First-principles data

HSE06 + transition-state theory with r2SCAN prefactors predicts that H_i defect in amorphous In-W oxide, cation ratio In:W = 5:1 (sample #3, 165 atoms) (remark: a learned potential made the glass; the activation energy is too high, to judge by measurements on In-Ga-Zn oxides) has a log10 D_eff [cm²/s] (T = 100 °C, EF = CBM, trapping at q = -1) of -16.8, a log10 D_eff [cm²/s] (T = 200 °C, EF = CBM, trapping at q = -1) of -13.5, a log10 D_eff [cm²/s] (T = 300 °C, EF = CBM, trapping at q = -1) of -11.5 and a log10 D_eff [cm²/s] (T = 400 °C, EF = CBM, trapping at q = -1) of -10.1.

HISS + transition-state theory with r2SCAN prefactors gives interstitial hydrogen in amorphous Ga₂O₃ (sample-averaged) (remark: a learned potential made the glass; the activation energy is too high, to judge by measurements) a log₁₀ Dq (cm² s⁻¹), q = +1, at 100 °C of -19.8, a log₁₀ Dq (cm² s⁻¹), q = +1, at 200 °C of -15.9, a log₁₀ Dq (cm² s⁻¹), q = +1, at 300 °C of -13.4 and a log₁₀ Dq (cm² s⁻¹), q = +1, at 400 °C of -11.6.

r2SCAN + transition-state theory gives O-site vacancy in amorphous quaternary In–Ga–Zn–O, In:Ga:Zn = 5:1:6 (sample #2, 162 atoms) (remark: a learned potential made the glass; not checked against measurements; corrected for the glass's own relaxation) a log10 D_eff [cm²/s] (T = 200 °C, EF = CBM, trapping at q = 0) of -15.1.